Calculated properties

ordered Ga₀.₃₇₅Al₀.₆₂₅As (#156) by GLLB-SC -> theoretical direct band gap 1.584 eV